Computed values

AlCpI2 adsorbed on Al-terminated Ni2Al3(10-11) by rev-vdW-DF2 (remark: an adsorbate's ring lies on the surface, and has nearly left its metal; some starts fell apart, so it may be short-lived) -> zero-point energy change on adsorption -0.05 eV, net Bader charge on the adsorbate -2.29 e, work function change on adsorption (one adsorbate per 1.21 nm²) 0.08 eV, highest harmonic wavenumber of the adsorbate 3086 cm-1
adsorbed HCN on Rh(100) by rev-vdW-DF2 -> zero-point energy change on adsorption 0.04 eV, net Bader charge on the adsorbate -0.56 e, work function change on adsorption (one adsorbate per 1.16 nm²) -0.13 eV, highest harmonic wavenumber of the adsorbate 2943 cm-1